Computed values

rutile TiO2 (P42/mnm), F on O's site, charge 0, spin 1/2, about Cs symmetry, nucleus: Ti with 5 O at 1.98 to 2.04 Å and 1 F at 2.08 Å, with the most spin by DD-PBE0 on HSE06 geometries (remark: hardly checked against measurements for such a metal; the orbital term is left out, and may be large) → titanium-47 axial hyperfine parameter b, defined by A∥ = a + 2b 12.0 MHz